Computed values

## T-phase (P42/nmc) HfO₂ (101) film with 8 layers of metal ions and vacuum on both sides, indexed on a 3.6 × 3.6 × 5.2 Å cell, with 4 × (O replaced by 2 F) on each face per 45 Å² cell
r²SCAN on r²SCAN+rVV10 geometries results
remark: not checked against measurements
parent bulk phase energy with the monoclinic (P21/c) bulk set to zero: 147.5 meV per cation

## freestanding (201)-oriented antipolar Pbca ZrO₂ thin film with a thickness of 3 cation layers, indexed on a 10.1 × 5.3 × 5.1 Å cell, bare
PBEsol on r²SCAN+rVV10 geometries results
remark: not checked against measurements
parent bulk phase energy with the monoclinic (P21/c) bulk set to zero: 41.0 meV per cation

## free-standing (011) slab of polar orthorhombic (Pca21) Hf₀.₅Zr₀.₅O₂ with 3 cation layers, polar axis c, Hf and Zr in alternate planes, bare, faces named by its polarization as cut
PBEsol on r²SCAN+rVV10 geometries results
remark: not checked against measurements
parent bulk phase energy with the monoclinic (P21/c) bulk set to zero: 55.2 meV per cation